{"compound": "Zr2W2C3 (zirconium tungsten carbide)", "space_group": "#44", "method": "MS1", "DOS within ~0.2 eV of EF [states/eV per atom]": 0.433}
{"compound": "BaPdGe3 (barium palladium germanide)", "space_group": "#107", "system": "ε_[110] = -3%, uniaxial", "method": "PBEsol", "remark": "without LO-TO splitting", "maximum zone-center phonon frequency (no LO-TO splitting) [cm-1]": 211}
{"compound": "Cd-Ru-Pd-In compound CdRuPdIn", "space_group": "#216", "method": "TASK", "DOS within ~0.2 eV of EF [states/eV per atom]": 0.407, "average Fermi velocity [10⁵ m/s]": 5.465}
{"compound": "NaAlAsH", "space_group": "P63mc", "method": "PET-MAD-S 1.6 (machine-learned potential)", "remark": "without LO-TO splitting", "maximum zone-center phonon frequency (no LO-TO splitting) [cm-1]": 1656}
{"compound": "Hf6NiSb2 (hafnium nickel antimonide)", "space_group": "#189", "system": "same cell size and shape as Hf6NiGa2", "method": "r2SCAN", "DOS within ~0.2 eV of EF [states/eV per atom]": 0.486}
{"compound": "ordered Mg0.25Zn0.75O", "space_group": "#215", "system": "ε_[001] = -4.5%, uniaxial", "method": "WC", "atomic volume [Å³ per atom]": 12}
{"compound": "Pb7SnSe8", "space_group": "P4/mmm", "method": "v2-sregTM", "remark": "doubtful: the gap is so narrow that the bands may be crossed or inverted", "calculated lowest direct bandgap [eV]": 0.061}
{"compound": "BaSrTe2O8", "space_group": "R-3", "method": "HSE06", "calculated lowest direct bandgap [eV]": 4.553, "Hill shear modulus [GPa]": 11.59, "VRH Young's modulus [GPa]": 31.37, "C11 [GPa]": 56.53, "C12 [GPa]": 37.36, "C13 [GPa]": 28.50}
{"compound": "SrCa2Te3 (strontium calcium telluride)", "space_group": "#164", "method": "PBEsol", "CBM effective mass [m_0]": 0.33}
{"compound": "In4BiSb2Se", "space_group": "I-42m", "system": "-1% biaxial strain in the (100) plane", "method": "HSE06", "calculated band gap [eV]": 0.0}
{"compound": "VZr2S3Se3", "space_group": "#156", "method": "optB88-vdW", "calculated band gap [eV]": 0.0}
{"compound": "wurtzite GaN", "space_group": "#186", "system": "+2.4% strain along [11-20], no Poisson relaxation", "expt.": "unstrained GaN (wurtzite, P63mc): band gap 3.5 eV (300 K)", "method": "evGW0@r2SCAN", "remark": "doubtful: the result may have an error that comes from the set-up or the analysis", "calculated band gap [eV]": 3.1}
{"compound": "Hf2ZnN (hafnium zinc nitride)", "space_group": "#194", "system": "under 4.5 GPa pressure", "method": "PBEsol", "remark": "without LO-TO splitting", "maximum zone-center phonon frequency (no LO-TO splitting) [cm-1]": 574}
{"compound": "Rb2AuF5 (rubidium gold fluoride)", "space_group": "#123", "system": "same cell size and shape as Rb2CuF5", "method": "PBEsol", "DOS within ~0.2 eV of EF [states/eV per atom]": 0.590}
{"compound": "Cd-Y-Sn compound CdYSn2", "space_group": "#123", "method": "r2SCAN", "DOS within ~0.2 eV of EF [states/eV per atom]": 0.406, "average Fermi velocity [10⁵ m/s]": 7.954}
{"compound": "Ru-Ni-Cu compound RuNiCu", "space_group": "#156", "method": "r2SCAN", "remark": "without LO-TO splitting", "maximum zone-center phonon frequency (no LO-TO splitting) [cm-1]": 273}